DFT results

Compound  Symmetry  Method  Remark  Magnetic moment [μ_B/atom]  observed
hexagonal FeGe  P6/mmm  HISS  -  1.39  FeGe (B20, P213): saturation moment per atom 0.5 μB (bulk, field-saturated helimagnet)
CoZnSn2O6 (cobalt zinc tin oxide)  R3, #146  r²SCAN+rVV10  -  0.30  -
intermetallic Co3Ni5  P2/m, #10  LDA  -  0.99  -
Br2ClFrMn  Cmcm, #63  optB86b-vdW+U  not the ground state  1.00  -